We ran HSE06 on rhombohedral ScInN2 (space group #166) ((0001)-plane biaxial strain: +2%, cell clamped out of plane) and found that its theoretical lowest direct bandgap is 2.465 eV.

We ran PBE+D3 on Cd2SSe (space group R-3m) (+1.6% biaxial strain in the (0001) plane) (remark: doubtful: the average over energy may be far from the value at the Fermi level itself, and can even change the other way) and found that its DOS within ~0.2 eV of E_F is 0.107 states/eV per atom.